Computed values

[r²SCAN] TiMn8Ir5 (Cmmm), (171) surface: specific surface energy = 2.06 J/m2
[AFQMC on cohesion (against r2SCAN)] ScCaCCl (P63mc): AFQMC correction to the cohesive energy = -0.16 eV atom⁻¹
[r2SCAN+U] CuGa2O4 (I41/amd): highest magnetic moment on any atom = 0.74 Bohr magnetons, μ_0M_s = 0.00 T, energy by which FM order is favored over the best competing order = -4 meV per magnetic atom
[a test of r2SCAN+U's magnetic order (no splitting calculated)] FeMnF6 (P-1) (remark: not an altermagnet): average altermagnetic spin splitting (HSE06) = 0.000 eV
[r2SCAN+rVV10] In2Pt2Te5 (P-3m1): ΔH_f = -0.42 eV atom⁻¹
[r²SCAN] monoclinic GaTe (C2/m): high-frequency dielectric constant ε_∞ (r2SCAN) = 7.82 [lab value: electronic permittivity 6.2]
[r²SCAN] OsSnNa2O6 (R3) (remark: the magnetic order is undecided): highest magnetic moment on any atom = 0.80 Bohr magnetons, μ_0M_s = 0.00 T
[r²SCAN] Mo2SrO4 (P-1): atomic volume = 12.9 Å^3/atom
[r2SCAN+rVV10] Bi2Ag4Mg (C2/m): ΔH_f = -0.05 eV atom⁻¹
[r²SCAN] chromium monoboride (130) (Cmcm): E_vac − E_F = 4.99 eV [lab value: CrB (Cmcm): work function 3.02 eV (extrapolated to 0 K from linear high-temperature dependence)]
[r²SCAN] Cs7CNBr6 (P1): ΔH_f = -1.69 eV atom⁻¹
[r2SCAN+rVV10] Zr6O6N2Se2S (P-3m1): ΔH_f = -2.83 eV atom⁻¹